r²SCAN gives Ni3P (space group Pnma) a shear modulus of 69 GPa and a Young's modulus of 186 GPa.
r²SCAN predicts that ZrSi2-type HfSi2 has a shear modulus of 102 GPa and a Young's modulus of 244 GPa.